Computed values

Hf2TiMo9 intermetallic [Immm] by PET-MAD-S 1.6 (machine-learned potential) => G_Hill 84.56 GPa, Young's modulus (Voigt–Reuss–Hill average) 219.5 GPa, frequency of the highest optical mode at Γ in the computed cell 265.4 cm⁻¹, energy relative to the composition-weighted average of TiMo3 and HfMo3 in their Immm forms 4.675 meV/atom, Poisson's ratio from the Hill-averaged bulk and shear moduli 0.298, vL (polycrystal) 5.258 km s⁻¹
Pb3S2Te [C2/c], Ag_{Pb} center (site 1 of 2), on 1 of 18 sublattice sites by LDA (remark: doubtful: it includes the strain energy of another functional's geometry) => ΔE_sub 1.48 eV